Computed values

Compound & Case & Theory & Remark & Result \\
\hline
acid hydrolysis of the Ga–N bond in the GaN cluster model GaF$_{2}$(H$_{2}$O)-NHGa(OH)$_{2}$(H$_{2}$O) by aqueous H$_{3}$O⁺ & with 3 extra water molecules treated explicitly, 1 mol L⁻¹ etchant, via hydrolysis & r2SCAN-D4/SMD//B3LYP-D4 & this method missed its lab check; the metal has fewer neighbors than in many solids, so may react far more easily than its film; the metal may hold too few waters; ωB97M-V's barriers on metals are below measured ones; forms with a further bridge, which can be much lower, were left out & Gibbs free energy barrier at 25 °C (largest rise from the reactants or any preceding minimum) 77.4 kJ/mol; decadic logarithm of the Eyring–Polanyi rate per bond in s⁻¹ at 25 °C with etchant at 1 mol dm⁻³ -0.8 \\
H$_{3}$PO$_{4}$-induced splitting of the Si–N bond in a water-solvated silicon nitride cluster (SiF$_{3}$-NHSiH$_{3}$) & extra explicit waters: 6, etchant: 1 M, mechanism: associative, path: alternative to the lowest found & ωB97M-V/SMD//B3LYP-D4 & this method missed its lab check; rough, as a constrained structure stands in for a saddle; ωB97M-V's Si-N barriers are far below those from measured etch rates & Gibbs free energy barrier at 25 °C (largest rise from the reactants or any preceding minimum) 45.7 kJ/mol \\
Si–Si bond oxidation in SiH(SiH$_{3}$)$_{2}$-SiH$_{3}$ (Si cluster model) by aqueous HO$_{2}$⁻ & 2 additional explicit water molecules, 1 M etchant, stepwise oxidation & PBE0-D3(BJ)/SMD//B3LYP-D4 & this method missed its lab check & Gibbs free energy barrier at 25 °C (largest rise from the reactants or any preceding minimum) 50.3 kJ/mol; decadic logarithm of the Eyring–Polanyi rate per bond in s⁻¹ at 25 °C with etchant at 1 mol dm⁻³ 4.0 \\
oxidative reaction between the HO$_{2}$⁻ ion and the Si–H bond of SiH(SiH$_{3}$)(OH)–H (a molecular model of silicon) in aqueous medium & 3 additional explicit water molecules, 1 M etchant, stepwise oxidation & DLPNO-CCSD(T)/CBS//B3LYP-D4 plus ωB97M-V/SMD solvation & this method missed its lab check & Gibbs free energy barrier at 25 °C (largest rise from the reactants or any preceding minimum) 48.7 kJ/mol; decadic logarithm of the Eyring–Polanyi rate per bond in s⁻¹ at 25 °C with etchant at 1 mol dm⁻³ 4.3 \\
aqueous cleavage of the Si-Si bond of SiH(OSiH3)2-SiH3 (a cluster model of silicon's native oxide) by OH⁻ with N(CH3)4⁺ & reactants plus 3 explicit H2O, preformed etchant complex conc. 1 M, associative mechanism & ωB97M-V/C-PCM//B3LYP-D4 & this method missed its lab check & Gibbs free energy barrier at 25 °C (largest rise from the reactants or any preceding minimum) 28.4 kJ/mol; log10 of the per-bond transition state theory rate in s⁻¹ at 25 °C with 1 M preformed etchant complex 7.8 \\
H$_{3}$O⁺-mediated hydrolytic cleavage of the Si–Si bond in the silicon model cluster Si(SiH$_{3}$)$_{2}$F-SiH$_{3}$ in aqueous acid & with 3 extra explicit water molecules and 1 M etchant, via an associative route & r2SCAN-D4/SMD//B3LYP-D4 & this method missed its lab check; probably too high, as the hydronium must stay beside the bond & Gibbs free energy barrier at 25 °C (largest rise from the reactants or any preceding minimum) 161.7 kJ/mol; decadic logarithm of the Eyring–Polanyi rate per bond in s⁻¹ at 25 °C with etchant at 1 mol dm⁻³ -15.5 \\
reaction in water of the H$_{2}$PO$_{4}$⁻ anion with the silicon nitride model compound Si(NH$_{2}$)$_{2}$(OH)-NH$_{2}$ to break the Si–N bond & with 3 extra explicit water molecules and 1 M etchant, via an associative route & ωB97M-V/SMD//B3LYP-D4 & this method missed its lab check; ωB97M-V's Si-N barriers are far below those from measured etch rates & Gibbs free energy barrier at 25 °C (largest rise from the reactants or any preceding minimum) 26.0 kJ/mol; decadic logarithm of the Eyring–Polanyi rate per bond in s⁻¹ at 25 °C with etchant at 1 mol dm⁻³ 8.2; log_10 of the second-order transition-state theory rate constant per bond in M⁻¹ s⁻¹ (25 °C, dilute limit) 8.2 \\
Si–Ge oxidation by H$_{2}$O$_{2}$(aq) in SiGe modeled as the Si(GeH$_{3}$)(OH)$_{2}$-GeH$_{3}$ cluster & 2 additional explicit water molecules, 1 M etchant, stepwise oxidation & PBE0-D3(BJ)/SMD//B3LYP-D4 & this method missed its lab check; a lower path may exist; ωB97M-V's barriers for Ge and SiGe are far above those from measured etch rates & Gibbs free energy barrier at 25 °C (largest rise from the reactants or any preceding minimum) 101.1 kJ/mol; decadic logarithm of the Eyring–Polanyi rate per bond in s⁻¹ at 25 °C with etchant at 1 mol dm⁻³ -4.9 \\